Simulation summary

We ran r2SCAN+D4 on Ga2AlIn2P4As (Cm) (remark: doubtful: it includes the strain energy of another functional's geometry) and found that its E_form is -0.5 eV/atom.

We ran r2SCAN+D3(BJ)-ATM on Pd2P (Fm-3m) and found that its E_form is -0.5 eV/atom.

When La3NPBi (P2_1/m) is calculated with DFT-r2SCAN, the E_form is -1.5 eV/atom.

We ran PET-OMat-S (machine-learned potential) on HfNbCS (P-6m2) and found that its E_form is -1.1 eV/atom.

We ran N12 on Au9MnTaHf (I4/mmm) (remark: doubtful: it includes the strain energy of another functional's geometry) and found that its E_form is 0.1 eV/atom.

When La3Cu2Sn2 (Immm) is calculated with DFT-r2SCAN, the E_form is -0.6 eV/atom.

We ran DFT-r2SCAN on CuCr3TiTe8 (R3m) and found that its E_form is -0.5 eV/atom.

We ran DFT-r2SCAN on Al4Ru5Ti (P4/mmm) and found that its E_form is -0.8 eV/atom.